First-principles data

HCOO adsorbed on Rh(211) precovered with 1.7 (MeCp) per nm², 1.78 nm² cell / r2SCAN+rVV10//rev-vdW-DF2 (remark: the same calculation in rev-vdW-DF2 missed its lab check on clean surfaces; the layer has a lower arrangement that the search missed; the slab's lower magnetic state isn't used; the clean surface's cell may differ in width) / adsorption energy penalty vs. the clean surface (positive = weaker binding): -0.12 eV